{"formula": "Cr1 F1 O4 S1", "sg": "C2/c", "xc": "r²SCAN", "magnetic moment per atom [μ_B/atom]": 0.0}